* Ba₃Sr₅Mo₈O₂₄ (P222): r²SCAN+U volume 13.2 Å³/atom